HSE06 hybrid DFT run on HfO2 in Pca2_1, vacancy–Si complex (V_O–Si_Hf), charge state -1, total spin 1/2, O site with CN = 3 (avg. O–Hf 2.10 Å), point group ≈ C1 (remark: the electron may be partly the host's own) finished: integrated spin density summed over all Hf sites = 0.19 electrons, integrated spin density summed over all O sites = 0.31 electrons, integrated spin density summed over all Si sites = 0.49 electrons